Computed values

Compound & Space group & System & Functional & Remark & Result \\
\hline
diamond(111), with one H on each top C atom, after replacing 9.1 H per nm² by F & - & 0.88 nm² cell & r²SCAN+rVV10 & from a provisional projection & mean F-C ICOHP (added F bonded to 1 C) -11.35 eV; mean F-C bond order ICOBI (added F bonded to 1 C) 0.85 \\
MoSi2 & I4/mmm & Mo on Si's site paired with interstitial Si, lowest such form found & r²SCAN + dilute-defect thermodynamics & not checked against measurements; may not be converged with the cell's size & effective (Arrhenius) formation energy at 300 °C (stoichiometric crystal) 8.89 eV; effective (Arrhenius) formation energy at 300 °C (0.2 at.% excess Mo) 5.35 eV; effective (Arrhenius) formation energy at 300 °C (0.2 at.% excess Si) 11.28 eV \\
reaction Rh(EtCp)(cod)* → Rh(cod)* + (EtCp)* on Rh(111) precovered with 5.7 NH per nm² & - & 1.57 nm² cell, cod: 1,5-cyclooctadiene & harmonic transition-state theory on rev-vdW-DF2 & this method missed its lab check on clean surfaces' barriers; the saddle is mainly another motion than the bond's breaking; may be too fast, as any rise to the separated fragments isn't counted & log10 of the forward rate constant in s⁻¹ (200 °C) 1.4; log10 of the forward rate constant in s⁻¹ (300 °C) 3.4; log10 of the forward rate constant in s⁻¹ (400 °C) 4.9 \\
substrate-free film of 10 cation planes cut parallel to (110) from a halite-type GaN crystal (Fm-3m) & - & 2×2 cell, with 5 H2O taken up on each face per 50 Å² cell & r²SCAN+rVV10 & not checked against measurements & surface stress along the cell's 5.96 Å edge (positive if tensile) -3.94 N/m; surface stress perpendicular to the cell's 5.96 Å edge (positive if tensile) -1.41 N/m; magnitude of the shear surface stress along the cell's 5.96 Å edge 0.01 N/m \\
SiC & P63mc & cleavage on the (0001) plane, wurtzite structure, cut between atomic planes 1.90 Å apart, with Si outermost on one side and C on the other & r2SCAN meta-GGA & on a k-mesh that may miss the band edges & calculated band gap (at a rigid opening of 1.05 Å) 0.93 eV; calculated band gap (at a rigid opening of 1.4 Å) 0.73 eV; calculated band gap (at a rigid opening of 1.9 Å) 0.75 eV; calculated band gap (at a rigid opening of 2.6 Å) 0.50 eV; calculated band gap (at a rigid opening of 3.6 Å) 0.21 eV \\
α-gallium sesquioxide & - & Mg$_{\mathrm{i}}$ center, charge +2, no free-carrier scattering, 1e20 defects/cm³, averaged over directions & HSE06 (partly with r²SCAN force constants) + T-matrix and Boltzmann transport & the same calculation in r2SCAN missed its lab check on dopants that give free carriers; the defect's scattering is probably a little low & lattice thermal conductivity at 300 K (free paths limited by boundaries to 20 nm) 4.88 W/(m K); lattice thermal conductivity at 300 K (free paths limited by boundaries to 100 nm) 7.05 W/(m K); lattice thermal conductivity at 300 K (free paths limited by boundaries to 1000 nm) 10.1 W/(m K) \\
HfZrO4 & Pc & La on Hf's site next to Ta on Hf's site, an ordered alloy, in its lowest form at each charge & DD-r²SCAN & the supercell may bias an open shell's anisotropy; not checked against measurements & lowest principal value of the elastic dipole (positive if it expands the crystal) (charge -1, Fermi level at the valence band top) 14.1 eV; middle principal value of the elastic dipole (positive if it expands the crystal) (charge -1, Fermi level at the valence band top) 19.5 eV; highest principal value of the elastic dipole (positive if it expands the crystal) (charge -1, Fermi level at the valence band top) 24.4 eV \\
additional C atom in a-Ti$_{35}$Si$_{22}$N$_{43}$ & - & in one cell, at the highest saddle of the easiest endless path, with nearby atoms Si 1.87, Ti 1.97, Ti 1.98 Å away, without zero-point energy & r2SCAN meta-GGA & not checked against measurements; a site's energy may be too low, if the glass itself settled; a cell of the glass isn't fully settled; the settled glass's own saddles weren't calculated, which makes the barrier unsure; a most stable site has a host atom moved to another place, and a lower one may have been missed; for H in metallic glasses such barriers are mostly above the measured ones; a learned potential made the glass & activation energy of diffusion 2.14 eV \\